When Ba1 O2 Zn1 (Cmcm) is calculated with HSE, the lattice constant a is 3.474 Å, the lattice constant b is 11.97 Å, the lattice constant c is 5.966 Å, the density is 6.281 g/cm³, the mean distance to the nearest neighbour is 2.175 Å and the mean distance from Ba to its 6 nearest neighbours is 2.756 Å.
We ran PBEsol+SOC on a neutral vacant Ga site (Va_Ga) in Al3 Ga2 Mg3 Pd1 (P31m) (calculated in a cell of 27 atoms) and found that its density of states within about 0.4 eV of the Fermi level is 0.373 states/eV per atom.
We ran optB88-vdW on Rh replacing Ti (Rh_Ti) in Ti2AlC MAX phase (P63/mmc) (1 in every 16 substituted) and found that its density of states within about 0.4 eV of the Fermi level is 0.484 states/eV per atom.
When Ge1 Si5 W3 (Fmm2) is calculated with rVV10 (remark: doubtful: it includes the strain energy of another functional's geometry), the formation energy is -0.1 eV/atom.
We ran LDA on a neutral Cl vacancy (site 1 of 3) in SnCl2 (C2/m) (27-atom cell) (remark: doubtful: the moment doesn't fit the electron count, so bands are partly filled on this k-mesh) and found that its calculated widest gap near the Fermi level is 1.174 eV and its calculated gap between filled and empty levels is 0.000 eV. Experiment gives undoped SnCl2 (Pnma) a band gap of 3.9 eV.
We ran HSEsol on a nanosheet of Mg1 O6 Si2 Sn1 (R3) (1 layer thick) and found that its calculated smallest direct gap is 4.944 eV.
When C14 TiZn2 (P63/mmc) is calculated with PET-OMat-S (machine-learned potential), the formation energy is -0.2 eV/atom.
When a (0 1 0)-oriented surface of As2 Cs2 In2 O1 (C2/m) (8.7-Å-thick slab) is calculated with HSEsol, the electron affinity is 2.7 eV.